DFT results

| formula | symmetry | method | result |
|---|---|---|---|
| HfNbInAl | P4mm, #99 | GGA-PBEsol | resistivity at 300 K 20 μΩ cm |
| PdAg$_2$Ga | Fmmm, #69 | HISS | volume 16 Å³ per atom |